Calculated properties

* wurtzite silicon carbide, -1.2% biaxial strain in the (10-10) plane: MEAM (force field) E$_{strained}$ − E$_{unstrained}$ 4.957 meV per atom, mean in-plane stress (negative in compression) -6.480 GPa
* orthorhombic Mo$_3$B [Cmcm]: DFT (PBEsol) V/N 12.9 Å³/atom